First-principles data

Formula, Symmetry, Functional, Formation energy per atom [eV/atom]
HfVIr, "Imma, no. 74", DFT-r2SCAN, -0.78
PbNiO3, "R3c, no. 161", DFT-r2SCAN, -1.08
MnGe2Te4, "R-3m, no. 166", DFT-r2SCAN, -0.20
HfOS, "P2_13, no. 198", r2SCAN+rVV10, -2.85